First-principles data

compound	symmetry	method	result
rhombohedral Sc₄Co₂Pd	No. 166	r²SCAN	mean Bader charge on scandium atoms 1.39 e; mean Bader charge on cobalt atoms -1.93 e; mean Bader charge on palladium atoms -1.68 e
orthorhombic Sc₂ZnAl₃	No. 69	r²SCAN	mean Bader charge on scandium atoms 1.38 e; mean Bader charge on zinc atoms -1.55 e; mean Bader charge on aluminum atoms -0.40 e
tetragonal YScGa₆	No. 123	r²SCAN	mean Bader charge on yttrium atoms 1.46 e; mean Bader charge on scandium atoms 1.41 e; mean Bader charge on gallium atoms -0.48 e
triclinic BaAu₂SiSeS₃	No. 1	r²SCAN+rVV10	mean Bader charge on barium atoms 1.55 e; mean Bader charge on gold atoms 0.06 e; mean Bader charge on silicon atoms 2.54 e; mean Bader charge on selenium atoms -0.91 e; mean Bader charge on sulfur atoms -1.10 e
orthorhombic SrInBi₄	No. 63	r²SCAN+rVV10	mean Bader charge on strontium atoms 1.36 e; mean Bader charge on indium atoms -0.02 e; mean Bader charge on bismuth atoms -0.34 e
AlVO4	Cmcm	r²SCAN	mean Bader charge on aluminum atoms 2.60 e; mean Bader charge on vanadium atoms 2.29 e; mean Bader charge on oxygen atoms -1.22 e
orthorhombic Ag₅AuIn₂	No. 55	r²SCAN	mean Bader charge on silver atoms -0.09 e; mean Bader charge on gold atoms -0.63 e; mean Bader charge on indium atoms 0.53 e
rhombohedral Sc₄Rh₂PdCu	No. 166	r²SCAN	mean Bader charge on scandium atoms 1.56 e; mean Bader charge on rhodium atoms -1.86 e; mean Bader charge on palladium atoms -1.48 e; mean Bader charge on copper atoms -1.04 e
orthorhombic Ho₂Ru₃Ge₅	No. 72	r²SCAN	mean Bader charge on holmium atoms 1.65 e; mean Bader charge on ruthenium atoms -0.75 e; mean Bader charge on germanium atoms -0.21 e
hexagonal NiGe	No. 194	r²SCAN	mean Bader charge on nickel atoms -0.21 e; mean Bader charge on germanium atoms 0.21 e
Nb2V4Au3C3	C2/c	r²SCAN	mean Bader charge on niobium atoms 1.56 e; mean Bader charge on vanadium atoms 1.34 e; mean Bader charge on gold atoms -0.95 e; mean Bader charge on carbon atoms -1.87 e
CdSO3	R-3	r²SCAN	mean Bader charge on cadmium atoms 1.42 e; mean Bader charge on sulfur atoms 2.62 e; mean Bader charge on oxygen atoms -1.35 e